First-principles data

Within r2SCAN, CaSr2BaO4 in P4/mmm is found to have a hole mass (harmonic mean over directions) of 0.853 m_e and a highest zone-centre vibration of the computed cell of 342.8 cm⁻¹.

SnHf2Se6 in P-3m1 (biaxially strained by +0.5% in the (0001) plane) was studied in LDA (remark: doubtful: the gap is so narrow that the bands may be crossed or inverted), where its computed band gap equals 0.11 eV.

Within LDA, Zn3Mg2Se4Te in R3m (remark: doubtful: it includes the strain energy of another functional's geometry) is found to have a formation energy of -0.76 eV/atom.

Within PBEsol, IrPtSi in F-43m is found to have a volume of 14.8 Å³/atom.

Pb2TlCsCl6 in R3 was studied in PBEsol, where its lowest optical phonon at the zone centre (negative if imaginary) equals 34.31 cm⁻¹, its mean electronic relative permittivity equals 4.016 and its long-wavelength refractive index (mean over directions) equals 2.004.

Within r2SCAN+rVV10, CuK4P2S8 in P-1 is found to have a net magnetic moment of 0.07 μB/atom.

Within rev-vdW-DF2, InSrRb2 in P4/mmm is found to have a lowest optical phonon at the zone centre (negative if imaginary) of 20.58 cm⁻¹.

ZnInAsSe in R3m was studied in MACE-MPA-0 (machine-learned potential), where its elastic constant C44 equals 18.71 GPa, its Poisson's ratio (Hill average) equals 0.324, its longitudinal speed of sound in a polycrystal equals 3.995 km/s, its transverse speed of sound in a polycrystal equals 2.037 km/s and its elastic Debye temperature equals 226.9 K.

Nb4Co in I4/m (on the lattice of Nb4Rh) was studied in r2SCAN, where its mean distance to the nearest neighbour equals 2.779 Å and its mean distance from the Co site to its 8 nearest neighbours equals 2.779 Å.

two-layer pseudowollastonite (CaSiO3) in C2/c (+1% biaxial strain in the (001) plane) was studied in r2SCAN, where its energy relative to the unstrained cell equals 0.963 meV/atom and its mean in-plane stress, positive in tension equals 1.159 GPa.

Within EV93, Ta2SrBa3O9 in P-3m1 (biaxially strained by -1% in the (0001) plane) is found to have a mean electronic relative permittivity of 4.224, a long-wavelength refractive index (mean over directions) of 2.055 and a birefringence (extraordinary less ordinary index) of -0.068.

Ga2La4Si3Ge3 in C2 was studied in PBEsol, where its volume equals 22.1 Å³/atom.